PET-OMat-S (machine-learned potential) run on Cu3Au-type Au3Pd finished: energy difference ΔE with respect to the Pmm2 phase = -28.04 meV per atom
AM05 run on ordered W0.5Mo0.5Pt (space group I4/mmm) (remark: doubtful: it includes the strain energy of another functional's geometry) finished: energy difference ΔE with respect to the Pmm2 phase = 63.50 meV per atom